Calculated properties

Crystal, Space group, Case, Theory, Remark, Result
MgSnF6 (01-12) surface, R-3, against: CdTe, "HSE06, as a correction to r2SCAN+rVV10", -, ionization potential from the HSE06 hybrid functional 12.58 eV; electron affinity χ calculated with HSE06 5.08 eV
PbMnF8, C2/m, (100) surface, "HSE06, as a correction to r2SCAN+rVV10", -, ionization potential from the HSE06 hybrid functional 11.49 eV; depth of the HSE06 conduction band edge below the vacuum level at the most stable surface 7.37 eV
InH2F5 (001) surface, P21/m, -, "HSE06, as a correction to r2SCAN+rVV10", -, ionization potential from the HSE06 hybrid functional 11.63 eV; depth of the HSE06 conduction band edge below the vacuum level at the most stable surface 4.48 eV
PtV5F24 (001) surface, P-1, -, "HSE06, as a correction to r2SCAN+rVV10", -, ionization potential from the HSE06 hybrid functional 9.87 eV; depth of the HSE06 conduction band edge below the vacuum level at the most stable surface 6.81 eV
WO2(SO4), P21/c, (100) surface plane, "HSE06, as a correction to r2SCAN+rVV10", -, ionization potential from the HSE06 hybrid functional 10.51 eV; depth of the HSE06 conduction band edge below the vacuum level at the most stable surface 6.68 eV
AsP3S6 (010) surface, P-1, -, "HSE06, as a correction to r2SCAN+rVV10", -, ionization potential from the HSE06 hybrid functional 6.32 eV; electron affinity χ calculated with HSE06 3.60 eV
In(SeO4)(OH), P21/c, (001) surface plane, "HSE06, as a correction to r2SCAN+rVV10", about 1.3 eV more on a face of like energy, ionization potential from the HSE06 hybrid functional 9.51 eV; depth of the HSE06 conduction band edge below the vacuum level at the most stable surface 4.87 eV
Ba2(PO4)I (010) surface, Pbcm, against: Si, "HSE06, as a correction to r2SCAN+rVV10", -, ionization potential from the HSE06 hybrid functional 6.58 eV; electron affinity χ calculated with HSE06 1.29 eV